Compound & Symmetry & System & Theory & Remark & Result & experimental value \\
\hline
TiTaC & R3m & neutral Ti-on-Ta antisite (site 1 of 2), 24-atom cell & r2SCAN+SOC & - & density of states N(E) averaged over approximately E_F ± 0.4 eV 0.598 states/eV per atom & - \\
Sr3Hf2O7 & Ccce & - & DFT-HSE06 & doubtful: it includes the strain energy of another functional's geometry & ΔH_f -3.4 eV/atom & - \\
3R-AgNiO2 & R-3m & - & EV93 & - & magnetic moment 0.2 μB/atom & - \\
Ti3Ge2 & P4/mbm & - & MACE-MPA-0 (machine-learned potential) & - & ΔH_f -0.7 eV/atom & - \\
ScBiSe (110) & P4/nmm & film 5.4 angstroms in thickness & DFT-HSE06 & - & computed E_g 0.0 eV & - \\
La2Pd3InGa4 & C222 & Pb substitutional on Ga (site 1 of 3), 1 in every 12 substituted & DFT-HSE06 & - & density of states N(E) averaged over approximately E_F ± 0.4 eV 0.439 states/eV per atom & - \\
Cd5HgS5Se & Pm & - & Stillinger-Weber (force field) & - & volume 25 Å³ per atom & - \\
manganese antimony telluride & P-1 & In substitutional on Mn (site 2 of 2), 1 in every 4 substituted & DFT-HSE06 & not the ground state; doubtful: the moment doesn't fit the electron count, so bands are partly filled on this k-mesh & computed E_LUMO − E_HOMO 0.000 eV; total magnetic moment per cell 15 Bohr magnetons; max. atomic spin moment m_s 4.409 Bohr magnetons & - \\
Sn2Zr3Se8 & C2/m & (110) surface, 6.7 Å film & DFT-HSE06 & - & computed E_g (direct) 1.437 eV & - \\
Hg3ZnSe2Te2 & Pm & I substitutional on Te (next to 4 Hg), 1 in every 8 substituted & DFT-r2SCAN & - & computed E_LUMO − E_HOMO 0.000 eV & - \\
Hf2Mo3Ge4 (100) & P21/c & film 12.8 angstroms in thickness & HISS & doubtful: it includes the strain energy of another functional's geometry & E_surf 1.7 J/m2 & - \\
magnesium tetraboride (001) & Pnma & film 3.7 angstroms in thickness & DFT (LDA) & doubtful: it includes the strain energy of another functional's geometry & E_surf 2.4 J/m2 & - \\
ThBrCl & P21/m & - & rMS-RPBEl & - & density of states N(E) averaged over approximately E_F ± 0.4 eV 0.449 states/eV per atom & - \\
cesium borohydride (001) & F-43m & film 3.6 angstroms in thickness & GW (G0W0 from r2SCAN) & doubtful & computed E_g (direct) 8.983 eV & - \\
ScNiSn (100) & Pnma & film 9.9 angstroms in thickness & GAM & - & work function Φ 4.1 eV & - \\
chalcopyrite-type zinc silicon phosphide & - & - & PET-OMAD-S (machine-learned potential) & - & stiffness matrix element C44 69.27 GPa; Poisson's ratio from the Hill-averaged bulk and shear moduli 0.254; speed of sound (longitudinal, polycrystalline) 6.816 km s⁻¹; speed of sound (shear waves, polycrystal) 3.915 km s⁻¹; θ_D^el 487.6 K & Debye temperature 445.2 K (calorimetric, extrapolated to 0 K) \\